DFT results

[rVV10] HfPt4Se9Te [P3m1]: mean atomic volume = 23.2 Å^3/atom
[rVV10] VPtS3Se [P3m1]: mean atomic volume = 19.8 Å^3/atom